Simulation summary

DFT-PBEsol gives a (10-10)-oriented TiPdIn surface (space group P-62m, No. 189) (d_slab = 17.6 Å) a surface energy σ of 1.63 J/m².
PET-OMAD-S (machine-learned potential) predicts that the (001) surface of BaPtAl2 (space group Cmcm) (3.7 Å film) has a surface energy σ of 1.06 J/m².
DFT-r2SCAN gives a (100)-oriented SrNbIr surface (space group P4/nmm, No. 129) (d_slab = 9.1 Å) a surface energy σ of 1.40 J/m².
DFT (LDA) predicts that a (010)-oriented Ba3Ag4Sn2 surface (space group C2/m, No. 12) (d_slab = 4.8 Å) (remark: doubtful: it includes the strain energy of another functional's geometry) has a surface energy σ of 0.84 J/m².
DFT-PBEsol predicts that a (110)-oriented NaTl2AlF6 surface (space group Fm-3m, No. 225) (d_slab = 5.9 Å) has a surface energy σ of 0.34 J/m².
DFT-r2SCAN gives a (111)-oriented Ni6In2N surface (space group Fm-3m, No. 225) (d_slab = 4.3 Å) a surface energy σ of 1.38 J/m².
MS-B86bl gives a (10-10)-oriented In3PAs2 surface (space group P-3m1, No. 164) (d_slab = 13.7 Å) (remark: doubtful: it includes the strain energy of another functional's geometry) a surface energy σ of 0.58 J/m².
r2SCAN+SOC predicts that a (11-20)-oriented ordered Zr0.75Ti0.25As surface (space group P3m1, No. 156) (d_slab = 9.3 Å) (remark: doubtful: it includes the strain energy of another functional's geometry) has a surface energy σ of 1.51 J/m².
DFT-r2SCAN gives a (100)-oriented Mo6Ag surface (space group Fmmm, No. 69) (d_slab = 7.8 Å) a surface energy σ of 2.84 J/m².
r2SCAN+SOC gives the (110) surface of Zr4NbZn5 (space group P4/mmm) (9.5 Å film) (remark: doubtful: it includes the strain energy of another functional's geometry) a surface energy σ of 1.74 J/m².
DFT-PBEsol predicts that a (001)-oriented orthorhombic CaZrO3 surface (d_slab = 5.6 Å) has a surface energy σ of 1.20 J/m².
PET-MAD-S 1.6 (machine-learned potential) predicts that a (001)-oriented Ta2Ru surface (space group I4/mmm, No. 139) (d_slab = 4.8 Å) has a surface energy σ of 3.67 J/m².
MACE-MPA-0 (machine-learned potential) gives a (100)-oriented CdHg2SeTe2 surface (space group Imm2, No. 44) (d_slab = 4.5 Å) a surface energy σ of 0.10 J/m².
DFT (LDA) predicts that a (11-20)-oriented Ba2N surface (space group R-3m, No. 166) (d_slab = 5.9 Å) (remark: doubtful: it includes the strain energy of another functional's geometry) has a surface energy σ of 0.44 J/m².
DFT-r2SCAN predicts that a (101)-oriented PdSn4 surface (space group P4/nbm, No. 125) (d_slab = 8.5 Å) has a surface energy σ of 0.43 J/m².
DFT-r2SCAN gives a (110)-oriented IrRh2Pt surface (space group P4/mmm, No. 123) (d_slab = 7.6 Å) a surface energy σ of 2.70 J/m².
DFT-r2SCAN predicts that a (100)-oriented NbNi8 surface (space group I4/mmm, No. 139) (d_slab = 3.7 Å) (remark: doubtful) has a surface energy σ of 2.51 J/m².
DFT-PBEsol predicts that a (110)-oriented Hf2Ru surface (space group P4/mmm, No. 123) (d_slab = 4.5 Å) has a surface energy σ of 1.99 J/m².
DFT (LDA) gives a (110)-oriented TiCrMnAl surface (space group F-43m, No. 216) (d_slab = 4.2 Å) (remark: doubtful: it includes the strain energy of another functional's geometry) a surface energy σ of 2.68 J/m².
HSEsol predicts that a (001)-oriented Sr2IrN2 surface (space group I4/mmm, No. 139) (d_slab = 12.4 Å) (remark: doubtful: it includes the strain energy of another functional's geometry) has a surface energy σ of 0.79 J/m².
DFT-HSE06 gives a (001)-oriented MnAu8Cu2 surface (space group C2/m, No. 12) (d_slab = 12.1 Å) (remark: doubtful: it includes the strain energy of another functional's geometry) a surface energy σ of 1.04 J/m².
DFT-PBEsol predicts that a (110)-oriented Mg5Pd surface (space group P4/mmm, No. 123) (d_slab = 9.1 Å) has a surface energy σ of 0.89 J/m².
DFT (LDA) predicts that a (110)-oriented CdBiS2Cl surface (space group C2/m, No. 12) (d_slab = 11.3 Å) (remark: doubtful: it includes the strain energy of another functional's geometry) has a surface energy σ of 0.43 J/m².
DFT-r2SCAN gives a (11-20)-oriented BaCuBi surface (space group P-6m2, No. 187) (d_slab = 11.6 Å) a surface energy σ of 0.65 J/m².
MEAM (force field) gives a (100)-oriented Mn2FeCo surface (space group I4/mmm, No. 139) (d_slab = 6.9 Å) a surface energy σ of 1.93 J/m².
AM05 predicts that a (100)-oriented ZrRhPdAl surface (space group I-4m2, No. 119) (d_slab = 4.1 Å) (remark: doubtful: it includes the strain energy of another functional's geometry) has a surface energy σ of 1.87 J/m².
GAM gives the (101) surface of Sc4Co (space group I4/m) (5.9 Å film) a surface energy σ of 1.68 J/m².
DFT-r2SCAN predicts that a (100)-oriented YInO3 surface (space group Pnma, No. 62) (d_slab = 11.6 Å) has a surface energy σ of 1.38 J/m².
DFT-PBEsol predicts that a (100)-oriented LaSeCl surface (space group Pnma, No. 62) (d_slab = 15.0 Å) has a surface energy σ of 0.71 J/m².
DFT (LDA) gives a (101)-oriented V8Sn surface (space group I4/mmm, No. 139) (d_slab = 8.6 Å) (remark: doubtful: it includes the strain energy of another functional's geometry) a surface energy σ of 2.63 J/m².
DFT-HSE06 gives a (10-10)-oriented Ca2Pd6Sb3 surface (space group P-62m, No. 189) (d_slab = 6.6 Å) (remark: doubtful: it includes the strain energy of another functional's geometry) a surface energy σ of 0.89 J/m².
r2SCAN+rVV10 predicts that a (110)-oriented FrInO2 surface (space group I-42d, No. 122) (d_slab = 15.7 Å) has a surface energy σ of 0.92 J/m².